r²SCAN+rVV10 gives intralayer Ru interstitial in free-standing monolayer 2H-WSe2 (remark: the same atoms are lower as another defect; not checked against measurements) a binding energy of the free neutral atom to the sheet (positive if bound) of 1.88 eV. r²SCAN+rVV10 gives Sn adsorbed on a freestanding phosphorene monolayer (remark: not checked against measurements) a binding energy of the free neutral atom to the sheet (positive if bound) of 1.89 eV. r²SCAN+rVV10 predicts that an adatom of Cl on free-standing monolayer ZrNCl (β) (remark: not checked against measurements) has a binding energy of the free neutral atom to the sheet (positive if bound) of 0.27 eV. r²SCAN+rVV10 gives an adatom of Ni on free-standing monolayer MoS2 (2H) under 2% biaxial compression (remark: not checked against measurements) a binding energy of the free neutral atom to the sheet (positive if bound) of 3.19 eV.